First-principles data

the ThCr2Si2-type Rh2BaAs2(101) surface (7.7 Å thin film) was studied in PET-MAD-S 1.6 (machine-learned potential), where its surface energy γ equals 0.88 J m-2.

Within HSE06, the GeSe2(110) surface in No. 122 (15.0 Å thin film) is found to have an ionization energy of 6.81 eV.

alpha-W was studied in WC, where its average DOS within approximately ±0.2 eV of the Fermi level equals 0.467 states/eV per atom and its ⟨vF⟩ equals 8.270 10⁵ m/s.

the CuAu2(0001) surface in No. 164 (13.4 Å thin film) was studied in WC (remark: doubtful: it includes the strain energy of another functional's geometry), where its surface energy γ equals 0.86 J m-2.

The (110) surface of BaThTe4 in C2/m (11.4 Å film) was studied in r²SCAN+D4, where its ionization energy equals 5.08 eV.

the Mo2P2O(0001) surface in No. 166 (12.4 Å thin film) was studied in r2SCAN, where its average DOS within approximately ±0.2 eV of the Fermi level equals 0.759 states/eV per atom.

Neutral boron in an interstitial position in C49 ZrSi2 (30-site supercell, μ_Si at the Si-rich limit) was studied in LAK (remark: doubtful: it includes the strain energy of another functional's geometry), where its energy of formation equals 2.68 eV.

BaSrTi2O6 in Cm was studied in MACE-MPA-0 (machine-learned potential), where its volume per atom equals 12.9 Å^3/atom.

Within PBE+D3(BJ), Mg2Zn3O5 in Cm (remark: doubtful: the cell isn't fully relaxed) is found to have a volume per atom of 12.2 Å^3/atom.

Within r2SCAN, Mn substituting for Co in hcp Co in P63/mmc (1 in 36) (remark: doubtful) is found to have a total spin moment ms of the cell of 62.39 μ_B.

A two-dimensional structure of ZrHfS4 in No. 12 (N = 2 layers) was studied in r²SCAN+rVV10, where its ionization energy equals 6.67 eV.

Within PBEsol, a substitutional sulfur impurity at the chlorine site in LiCl in No. 71 (biaxial ε∥ = +1.5% on (110), doping level 1/27) is found to have a total spin moment ms of the cell of 1 μ_B and a maximum spin magnetic moment on a single atom of 0.398 μ_B.